Simulation summary

According to r2SCAN+rVV10, In1 P3 S12 Sb2 (I-4) has a formation energy from the elements of -0.30 eV atom⁻¹.